Formula, Case, Functional, Remark, Shortest bond from adsorbate C to surface Ru [Å], Shortest bond from adsorbate H to surface Ru [Å], Shortest bond from adsorbate I to surface Ru [Å], Longest C-H bond length within the adsorbate [Å], C-C bond length within the adsorbate [Å], C-I bond length within the adsorbate [Å]
CH3CHI adsorbed on Ru(0001) with a precoverage of 9.8 CO nm⁻², 1.02 nm² cell, rev-vdW-DF2, an adsorbed state may be short-lived, 2.14, 1.90, 2.71, 1.16, 1.52, 2.24